Computed values

* Cd4MgS5 (space group No. 119), (100) facet, t_film = 8.2 Å: DFT (PBEsol) ionization potential (IP) 6.07 eV
* CuSrAs (space group No. 187), (11-20) facet, t_film = 8.3 Å: r2SCAN meta-GGA ionization potential (IP) 3.34 eV
* TiV2O5 (space group No. 63), (001) facet, t_film = 9.7 Å: HSE06 hybrid DFT ionization potential (IP) 4.82 eV
* In6PSb5 (space group No. 5), (100) facet, t_film = 6.8 Å: HSE06 hybrid DFT ionization potential (IP) 5.08 eV
* LuVO4 (lutetium orthovanadate), (001)-oriented film, ca. 8 Å thick, in the ordered crystal's own setting, outermost O sites occupied by S: HSE06 hybrid DFT ionization potential (IP) 7.22 eV
* Mg2SrP2O8 (space group No. 147), (10-11) facet, t_film = 7.8 Å: HSE12s ionization potential (IP) 7.82 eV
* In3Ga2AsSb4 (space group Cm), (010) surface, 8.9 Å film: HISS ionization potential (IP) 5.22 eV
* CrSeBr, sheet: r2SCAN meta-GGA ionization potential (IP) 6.37 eV
* Mg2Cd3Te5 (space group C2), (100) surface, 20.4 Å film: HSE06 hybrid DFT ionization potential (IP) 5.76 eV
* Zn2CdO3 (space group No. 119), (100) facet, t_film = 5.0 Å: HISS ionization potential (IP) 6.76 eV
* Sn3O4 (tritin tetroxide) (space group No. 14), 2D form, 2 layers thick: HSEsol ionization potential (IP) 5.57 eV
* In3P2As (space group Pmn21), (100) surface, 8.4 Å film: DFT (PBEsol) ionization potential (IP) 5.14 eV